With DFT-PBEsol, we obtain for the polar Pca2₁ phase of Hf₀.₅Zr₀.₅O₂ with 12.5 cat.% Y and 12.5 cat.% Ta (stress-free, one quasi-random Hf12Zr12Y4Ta4O64 cell, uniform polarization reversal with the polar and spacer layers swapping roles) (remark: not checked against measurements) an energy of the reversed state relative to the start, with the dopants left in place of -7.4 meV per formula unit and a spontaneous polarization (half the charge switched along c) of 53.2 μC/cm².

Calculations on the gas-phase ion-pair formation e⁻ + NMe → N⁺ + CH3⁻ + e⁻ with PBE0-D3(BJ)//ωB97X-D3(BJ) (remark: not checked against measurements) yield a thermochemical threshold energy at 0 K of 18.10 eV.

With RPBE//r2SCAN+rVV10, we obtain for the reaction Cl(g) → Cl(surface) on Si(111) bearing one Cl per top Si atom, following adsorption of 3.5 Cl per nm² (1.15 nm² cell) (remark: r2SCAN+rVV10 missed its lab check on metals; a rebuilt layer, which a real surface needn't reach) a mean reaction energy (from zero up to this coverage) of -1.74 eV.

Calculations on an O atom (bonded to 2 In and 1 Ga at 1.83 to 2.20 Å) in amorphous oxide with a metal composition of In:Ga:Zn = 5:1:3 (defect-free, quenched sample 1) with HSE06 on r2SCAN geometries (remark: such values missed their lab check; a learned potential made the glass) yield a quadrupole coupling C_Q of ¹⁷O of 4.73 MHz.

Calculations on Ru(acac)3 adsorbed on Ru(0001) precovered with 1.3 acac per nm² (1.59 nm² cell, acac: acetylacetonate) with RPBE//rev-vdW-DF2 (remark: the same calculation in rev-vdW-DF2 missed its lab check on clean surfaces) yield an adsorption energy (negative if bound) of 2.32 eV and a change in adsorption energy from the clean surface (positive if weaker) of 1.27 eV.

Calculations on the gas-phase reaction Ta(NtBu)(OiPr)3 → Ta(NtBu)H(OiPr)2 + Me2CO with transition-state theory on r2SCAN-D4//PBE0-D3(BJ) (remark: not checked against measurements; the saddle lies below the separated products) yield a log10 of the high-pressure rate constant in s⁻¹ (200 °C) of -6.8, a log10 of the high-pressure rate constant in s⁻¹ (300 °C) of -3.2 and a log10 of the high-pressure rate constant in s⁻¹ (400 °C) of -0.6.

Calculations on CH₂CHCCH* + O* → CHCHCCH* + OH* on Mo(110) with harmonic transition-state theory on optB88-vdW//rev-vdW-DF2 (remark: the same calculation in rev-vdW-DF2 missed its lab check on barriers) yield a log10 of the forward rate constant in s⁻¹ (200 °C, per site at unit coverages) of -1.8, a log10 of the forward rate constant in s⁻¹ (300 °C, per site at unit coverages) of 0.7, a log10 of the forward rate constant in s⁻¹ (400 °C, per site at unit coverages) of 2.6 and a log10 of the backward rate constant in s⁻¹ (300 °C, per site at unit coverages) of 7.4.

With DFT-r2SCAN, we obtain for a near-interface oxygen vacancy at Al₂O₃/4H-SiC(0001) (5.3 Å into the amorphous Al2O3 from interface 2, the C face, (000-1), of 4H-SiC against Al2O3, at a site bonded to 3 Al) (remark: one site in one model; shallow levels aren't counted; a lower structure may be missing) a stable charge with the Fermi level at the VBM of 4H-SiC of 2 e and a stable charge with the Fermi level at the CBM of 4H-SiC of 0.00 e.

With optB88-vdW//r2SCAN+rVV10, we obtain for the reaction SiMe2(tBu)(NMe2) → C8H20NSi* + H* (by C-H scission, on the surface's metal atoms; SiMe2(tBu)(NMe2) = (tert-butyl)(dimethylamino)dimethylsilane) on bare TiN(100) (1.16 nm² cell) (remark: not checked against measurements) a reaction energy (from the separated reactants to the adsorbed products) of -0.28 eV.

Calculations on the bromine–silver neutral-atom pair in isolation (lowest electronic state found) with scalar-relativistic r2SCAN yield a highest occupied orbital energy (0.7 Å apart) of -2.94 eV, a highest occupied orbital energy (0.8 Å apart) of -3.77 eV, a highest occupied orbital energy (0.9 Å apart) of -5.65 eV, a highest occupied orbital energy (1 Å apart) of -6.32 eV, a highest occupied orbital energy (1.1 Å apart) of -6.67 eV and a highest occupied orbital energy (1.2 Å apart) of -6.80 eV.

With r2SCAN ΔSCF on HSE06 geometries, we obtain for a Si atom (bonded to 1 O at 1.64 Å, 2 N at 1.77 to 1.79 Å and 1 Si at 2.56 Å; 1.4 Å from the defect's centre; 2.0 Å into the amorphous Si4O5N2 from the interface) at an O vacancy (charge 0; 2.7 Å into the amorphous Si4O5N2 from the interface) in a stack of Si₄O₅N₂-on-silicon system with (001) substrate orientation (remark: atoms' shifts narrowly missed their lab check; one small model of the interface; the frozen core made Si's shifts 12% too large in test molecules) a core-level Si 2p binding-energy shift (relative to the same atom without the defect) of -0.48 eV.

With HSE06 on r2SCAN geometries, we obtain for a Zn atom (bonded to 3 O at 1.87 to 1.93 Å) in a-InGaZnO₄ (low density, 5.53 g/cc) (defect-free, quenched sample 3) (remark: such values missed their lab check; a learned potential made the glass) a quadrupole coupling C_Q of ⁶⁷Zn of 53.4 MHz.

Calculations on the gas-phase dissociative ionization e⁻ + Ir(hfac)(cod) → Ir(cod) + hfac⁺ (rearranged) + 2 e⁻ (cod: 1,5-cyclooctadiene, hfac: hexafluoroacetylacetonato) with ωB97M-V//ωB97X-D3(BJ) (remark: not checked against measurements) yield a thermochemical threshold energy at 0 K of 15.44 eV.

Calculations on the L12 Al3Sc(111) / about 5 Å of melt-quenched TaN / L12 Al3Sc(111) junction (the lowest in energy of 3 small samples, listed from the bottom up, close-packed rows parallel, the two leads aligned) with LAK + Landauer transport (remark: the same calculation in r2SCAN missed its lab check on sharp joins of pure metals; a learned potential made the glass; the film has reacted with the leads) yield a specific resistance of 3.86 fΩ m², a mean electron reflection probability of 67.6 % and a Landauer conductance per area of 0.1751 ×10¹⁵ S/m².

Calculations on the hydrogen interstitial in diamond-cubic germanium (Fd3̄m) (charge +1) with PBEsol (partly with r2SCAN force constants) + T-matrix (remark: not checked against measurements; the host's gap nearly or wholly closes in this functional; rough, as an atom is too loosely held to be harmonic) yield a resonant phonon-scattering frequency of 1.6 THz.

With PBE0-D3(BJ) on r2SCAN+rVV10 geometries, we obtain for the reaction B-O + H2O → B-OH + H-O of one molecule with one B-O bond in BSG (Si₃₀B₈O₇₂, B:Si = 4:15) (at one 1.36 Å bond picked as typical, with the attacked B bonded to 3 O, and the leaving O to 1 B and 1 Si at an angle of 125° to the bond) (remark: the glass is a bond-switching model) a calculated gap of the cell at Γ (before the molecule comes) of 8.24 eV, a calculated gap of the cell at Γ (with the molecule beside it, before it reacts) of 7.96 eV, a calculated gap of the cell at Γ (at the transition state) of 8.15 eV and a calculated gap of the cell at Γ (in the product) of 8.20 eV.

Calculations on the reaction Si-O + NH3 → Si-NH2 + H-O of one molecule with one Si-O bond in organosilicate glass (SiCOH) with two methyl groups to three Si (modelled as Si27C18O45H54) (at one 1.61 Å bond picked as typical, with the attacked Si bonded to 4 O, and the leaving O to 2 Si at an angle of 145° to the bond) with PBE0-D3(BJ) on r2SCAN+rVV10 geometries (remark: not checked against measurements; the glass is a bond-switching model) yield an energy of the molecule beside the bond before it reacts (relative to the free gas and the empty glass) of -0.36 eV.

With ωB97M-V//ωB97X-D3(BJ), we obtain for the gas-phase ion-pair formation e⁻ + Ta(NtBu)(NEtMe)2 → Ta(NEtMe)2⁺ (rearranged) + NtBu⁻ + e⁻ (remark: not checked against measurements; a ground state's spin is unsure) a thermochemical threshold energy at 0 K of 11.10 eV.

With DFT-HSE06, we obtain for V_O with 2 added H near the a-Al₂O₃/a-InGaZnO₄ interface (0.7 Å into the amorphous InGaZnO4 from interface 2) (remark: one site in one model; a lower structure may be missing; not checked against measurements) a binding energy (positive if bound) relative to 2 free H atoms (charge +2 before and after) of 5.68 eV.

With DFT-r2SCAN, we obtain for a freestanding (110) thin film (t = 3.04 nm) of nickel monoaluminide (Pm3̄m) (15 atomic layers, with 8.6 O atoms/nm² adsorbed in an ordered layer on the top face) (remark: this method missed its lab check on elements' work functions) a work function (mean of the top and bottom faces) of 5.26 eV.

With ωB97M-V//ωB97X-D3(BJ), we obtain for gaseous c-Si5H10 (name: cyclopentasilane) a change in the cation's energy on relaxing from the neutral's geometry of -0.60 eV.

Calculations on the reaction HCOO* → HCO* + O* on W(110) with harmonic transition-state theory on RPBE//rev-vdW-DF2 (remark: the saddle has no imaginary mode on a rigid slab; the saddle is mainly another motion than the bond's breaking) yield a log10 of the forward rate constant in s⁻¹ (200 °C) of 11.9, a log10 of the forward rate constant in s⁻¹ (300 °C) of 12.1, a log10 of the forward rate constant in s⁻¹ (400 °C) of 12.2 and a log10 of the backward rate constant in s⁻¹ (300 °C, per site at unit coverages) of -3.3.

Calculations on the reaction SiCl* → Cl* + Si* on Si-terminated TiSi(210) (axes b < c < a) with RPBE//rev-vdW-DF2 yield an activation barrier from the adsorbed reactant of 0.16 eV.

With LAK on r2SCAN geometries, we obtain for an O atom (bonded to 2 In and 2 Zn; 3.20 Å from the defect) at an O vacancy holding one H (charge -1; as H on metal; the missing O was bonded to 3 In and 1 Zn; nearest metals In at 1.7 Å, In at 2.3 Å, In at 2.5 Å, In at 2.5 Å and Zn at 3.5 Å) in amorphous In-Zn-O with In:Zn = 1:1 (remark: such values missed their lab check; a learned potential made the glass; it may ionize in a larger cell; metals trap two of the electrons, and in HSE06 such forms are almost never as stable as charge +1; the sign means little, as η is near 1) a quadrupole coupling C_Q of ¹⁷O of -1.76 MHz.